Computed values

Calculations on tetragonal KAgTe(100) surface in #129 (9.4 Å thick film) with r²SCAN+D4 (remark: doubtful: it includes the strain energy of another functional's geometry) yield a surface energy of 0.38 J/m2. When MgGeO3 (phase not stated) is measured, the formation enthalpy is -1208.3 kJ/mol (298 K). With r²SCAN, we obtain for MgGeO3 in C2/m (remark: doubtful: it includes the strain energy of another functional's geometry) a formation energy of -2.39 eV/atom. Calculations on rhombohedral SnGeSeTe(11-20) surface in #160 (8.5 Å thick film) with rev-vdW-DF2 yield an electron affinity of 4.04 eV. Calculations on In substituting for Ga (site 1 of 3) in trigonal Ga3Al3P2As4 in #156 (sublattice concentration 1/9) with GGA-PBEsol yield a lattice constant a of 3.963 Å, a lattice constant c of 19.58 Å, a mean distance from the doped site to its 4 nearest neighbours of 2.566 Å and a change in volume per atom of 1.252 %.